Calculated properties

GeZr₂C₂Sn [I-4m2] | PET-OMat-S (machine-learned potential) | lowest Γ-point phonon frequency excluding acoustic modes (imaginary reported as negative) -39.28 cm⁻¹
ZrTaN₂ [Pmma] | PET-OMAD-S (machine-learned potential) | lowest Γ-point phonon frequency excluding acoustic modes (imaginary reported as negative) 112.1 cm⁻¹